Computed values

## rhombohedral RbGdSe2 in R-3m, #166
HSE06 results
calculated least direct gap: 2.85 eV

## tetragonal Y4CuZn3 in P4/mmm, #123
r²SCAN results
states at the Fermi level: 0.81 per eV per atom

## Cu5Au6Si in Immm
r²SCAN results
electrons per atom (filled shells, Cu 3d): 9.8
band centre from the Fermi level (filled shells, Cu 3d): -2.56 eV
electrons per atom (filled shells, Au 5d): 9.7
band centre from the Fermi level (filled shells, Au 5d): -5.05 eV
electrons per atom (filled shells, Si 3p): 3.2
band centre from the Fermi level (filled shells, Si 3p): -4.88 eV

## monoclinic Ca5Ge2N6 in C2/m, #12
r²SCAN results
hole mass (along b): 1.3 m_e
hole mass (at 24° from the normal to the bc plane): 2.1 m_e
hole mass (at 2° from [10−1]): 6.9 m_e

## tetragonal TbAgSe2 in I41md, #109
r²SCAN results
distance to the next valence band: 0.00 eV

## tetragonal MgIr8 in I4/mmm, #139
r²SCAN results
absorption of a small sphere in water (400 to 700 nm): 8.8 μm²/μm³
absorption of a small sphere in water (700 to 1350 nm): 2.3 μm²/μm³

## monoclinic KCa2YBr8 in P2/m, #10
r²SCAN+rVV10 results
volume: 33.6 Å³ per atom

## orthorhombic VFeCoRu in Pmmm, #47
r²SCAN results
unscreened plasma energy of free electrons: 4.65 eV
least unscreened plasma energy over polarisations: 3.70 eV
lowest plasmon: 14.64 eV
sunlight absorbed by an opaque piece: 39 %
daylight through a 10 nm film: 14 %
width of hyperbolic range: 0.00 eV

## orthorhombic LiUSn2S5 in Cmc21, #36
r²SCAN+rVV10 results
mean Bader charge (Li): 0.88 e
mean Bader charge (U): 2.15 e
mean Bader charge (Sn): 1.08 e
mean Bader charge (S): -1.04 e

## tetragonal Pb2MgCl6 in P42/mnm, #136
HSE06 results
calculated band gap: 4.54 eV

## triclinic C8H14CaN4O8S2 in P-1, #2
HSE06 results
calculated least direct gap: 4.17 eV
calculated band gap with spin-orbit coupling: 4.12 eV

## rhombohedral LiRuF6 in R-3, #148
r²SCAN shifted to the HSE06 gap results
onset of direct absorption at 1 per μm: 3.76 eV
calculated onset above band gap: 0.13 eV
onset of direct absorption at 10 per μm: 3.90 eV
direct absorption at 589 nm: 0.00 per μm
efficiency of an ideal solar cell 0.5 μm thick by direct absorption: 0.4 %

## monoclinic Y2Pd3Au2 in C2/m, #12
r²SCAN results
colour CIELAB (L*): 73
colour CIELAB (a*): 2
colour CIELAB (b*): 4
colour CIELAB (C*): 4

## tetragonal Y5Sc4 in I4/mmm, #139
r²SCAN results
interband ε2 (0.5 eV): 55
interband ε2 (0.75 eV): 37
interband ε2 (1 eV): 30
interband ε2 (1.25 eV): 25
interband ε2 (1.5 eV): 22
interband ε2 (2 eV): 15

## orthorhombic SrAg2ZnIn in Imm2, #44
r²SCAN results
absorption of a small sphere in water (400 to 700 nm): 28 μm²/μm³
absorption of a small sphere in water (700 to 1350 nm): 3.9 μm²/μm³

## tetragonal CaNi2Ga2 in I4/mmm, #139
r²SCAN results
mean Bader basin volume (Ca): 13.5 Å³
mean Bader basin volume (Ni): 16.0 Å³
mean Bader basin volume (Ga): 18.7 Å³